Within PBE, CaBe2As2 (space group P-3m1) is found to have a static dielectric constant of 16.3.

Li8IrO6 (space group P63cm) was studied in MACE-MPA-0 (machine-learned potential), where its shear modulus (Hill average) equals 29.89 GPa, its Young's modulus (Hill average) equals 77.81 GPa, its elastic constant C11 equals 114.5 GPa, its elastic constant C12 equals 48.04 GPa, its elastic constant C13 equals 48.98 GPa and its elastic constant C33 equals 77.71 GPa.

Within PW91, TiNbO4 (space group Cmmm, orthorhombic) is found to have a density of states within about 0.2 eV of the Fermi level of 0.582 states/eV per atom.

Within PBEsol, alpha-zinc sulphate (+1.6% uniaxial strain along [010], other dimensions held) is found to have a calculated band gap of 3.98 eV.

Within r2SCAN, Fe5CoSe6 (space group P-3m1) (+1.5% uniaxial strain along [11-20], other dimensions held) (remark: doubtful: the cells may be in different spin or electronic states, so their differences needn't come from the stated change) is found to have a density of states within about 0.4 eV of the Fermi level of 0.922 states/eV per atom, a spin polarisation near the Fermi level of -34.67 % and a largest spin moment on one atom of 3.030 μB.

Within optB88-vdW, SrPbSn2O6 (space group P4/mmm, tetragonal) is found to have a calculated band gap of 1.14 eV.

GaAl2AsSb2 (space group Imm2) was studied in PET-OMat-S (machine-learned potential), where its formation energy equals -0.22 eV per atom.

Within PBE, wurtzite InN (space group P63mc) (-2.25% biaxial strain in the (11-20) plane, other dimensions held) is found to have a lowest optical phonon at the zone centre (negative if imaginary) of 79.66 cm⁻¹.